DFT results

HSE06 hybrid DFT predicts that triclinic CoSnCl4F2 (P-1) (remark: doubtful: it includes the strain energy of another functional's geometry) has a mixing enthalpy with respect to R-3 CoSnF6 and R-3 CoSnCl6 of 27.66 meV/atom.